Task: estimate the DFT (r2SCAN) result for a hexagonal KNO₂Zr₂(10-10) slab in P6₃mc.
Answer: γ_surf 1.38 J m-2

Task: estimate the DFT (r2SCAN) result for an orthorhombic CdK₂P₂Zn(1 1 0) slab in Pmmn.
Answer: γ_surf 0.53 J m-2

Q: What does DFT (r2SCAN) give for the (0001) surface of Hg4Zr8N7 in P-3m1?
A: The γ_surf is 0.36 J m-2.

Q: What does DFT (r2SCAN) give for the (20-21) surface of BaZrGe3O9 in P-6c2 (remark: may be polar)?
A: The γ_surf is 1.23 J m-2.